{"formula": "tetragonal CeCoGe3", "sg": "I4mm, no. 107", "case": "+1% [100] uniaxial strain, lateral dimensions fixed", "xc": "r2SCAN-L", "density of states within about 0.2 eV of the Fermi level [states/eV per atom]": 1.311}
{"formula": "Co2Sn3Pb", "sg": "Fmm2", "xc": "HISS+SOC", "density of states within about 0.2 eV of the Fermi level [states/eV per atom]": 0.302}